Simulation summary

We ran r2SCAN meta-GGA on NiSc4N4H in Immm and found that its magnetic moment per atom is 0.00 μB/atom. When GeSi5 in I-4m2 is calculated with r2SCAN+rVV10, the magnetic moment per atom is 0.00 μB/atom. When As4BeGe2Mg in I-4 is calculated with r2SCAN meta-GGA, the magnetic moment per atom is 0.00 μB/atom. When I3InNb in P-1 is calculated with r2SCAN+rVV10, the magnetic moment per atom is 0.00 μB/atom. When Al3O13SbSiTi2 in P3 is calculated with r2SCAN meta-GGA, the magnetic moment per atom is 0.00 μB/atom. When B2ReTa4W2 in Cmmm is calculated with r2SCAN meta-GGA, the magnetic moment per atom is 0.00 μB/atom. When MoNaO2 in P-1 is calculated with r2SCAN meta-GGA, the magnetic moment per atom is 0.00 μB/atom. We ran r2SCAN meta-GGA on ordered Sr3.5Ca0.5IrO6 in R32 and found that its magnetic moment per atom is 0.09 μB/atom. We ran r2SCAN meta-GGA on B4MgN2Sc2Ti in R3m and found that its magnetic moment per atom is 0.00 μB/atom. When HfPt15In2Sn2 in P4/mmm is calculated with r2SCAN meta-GGA, the magnetic moment per atom is 0.00 μB/atom. When ordered CdSb0.75As0.25 in Pc is calculated with r2SCAN+rVV10, the magnetic moment per atom is 0.00 μB/atom. When FeTeTi in F-43m is calculated with r2SCAN meta-GGA, the magnetic moment per atom is 0.00 μB/atom. We ran r2SCAN meta-GGA on B2Mg2O in R-3m and found that its magnetic moment per atom is 0.00 μB/atom. We ran r2SCAN meta-GGA on H12Li3MgPd2 in P-4m2 and found that its magnetic moment per atom is 0.00 μB/atom. We ran r2SCAN+rVV10 on beta-disodium disulfide and found that its magnetic moment per atom is 0.00 μB/atom. We ran r2SCAN meta-GGA on La2O4 in Immm and found that its magnetic moment per atom is 0.00 μB/atom. We ran r2SCAN meta-GGA on ordered K1.5Na1.5ScIn2O6 in C2/m and found that its magnetic moment per atom is 0.00 μB/atom. We ran r2SCAN meta-GGA on Co4O12Si3 in I-42d and found that its magnetic moment per atom is 0.00 μB/atom. When AsBeInTe in P3m1 is calculated with r2SCAN+rVV10, the magnetic moment per atom is 0.00 μB/atom. We ran r2SCAN meta-GGA on ordered Ge0.5Si0.5O2 in P2/c and found that its magnetic moment per atom is 0.00 μB/atom. We ran r2SCAN0 on Lu4O9Sr3 in P2/m and found that its magnetic moment per atom is 0.00 μB/atom. We ran r2SCAN+rVV10 on BiGeLiS4 in P4/nnc and found that its magnetic moment per atom is 0.00 μB/atom. When Hf9O32Sn5Ti2 in P2 is calculated with r2SCAN meta-GGA, the magnetic moment per atom is 0.00 μB/atom. We ran r2SCAN+U on PdF2-type nickel(II) fluoride in Pa-3 and found that its magnetic moment per atom is 0.00 μB/atom. When BeAu2SiSe4 in I222 is calculated with r2SCAN meta-GGA, the magnetic moment per atom is 0.00 μB/atom. We ran r2SCAN meta-GGA on ordered Zr0.5Ti0.5B2 in P6/mmm and found that its magnetic moment per atom is 0.00 μB/atom. We ran r2SCAN meta-GGA on Ca4Pb3Tl in I4/mmm and found that its magnetic moment per atom is 0.00 μB/atom. We ran HSEsol on C4GaNSi4 in R3m and found that its magnetic moment per atom is 0.00 μB/atom. When Zr2CI2 in P3m1 is calculated with r2SCAN+D4, the magnetic moment per atom is 0.00 μB/atom. When bismuth arsenide (BiAs) in Pnma is calculated with r2SCAN+rVV10, the magnetic moment per atom is 0.00 μB/atom. We ran r2SCAN meta-GGA on CrFe4Sb4Ta3 in P-43m and found that its magnetic moment per atom is 0.08 μB/atom. When Hg2RaThTl2 in P-6m2 is calculated with DFT (PBEsol), the magnetic moment per atom is 0.00 μB/atom.